| Crystal | Space group | System | Method | Result |
|---|---|---|---|---|
| NbV4Rh | F-43m | +1.5% uniaxial strain along [001] | HSE06 | DOS near EF (about ±0.2 eV) 0.803 states/eV per atom; strain-induced change in total energy 1.651 meV/atom; longitudinal stress in uniaxial tension (+) or compression (−) 2.422 GPa |
| cubic Co-V compound CoV | Pm-3m | - | LAK | DOS near EF (about ±0.2 eV) 0.348 states/eV per atom; Fermi-surface average of vF 2.641 10⁵ m/s; spin polarization near EF 75.85 %; maximum site-projected spin moment 1.774 μB |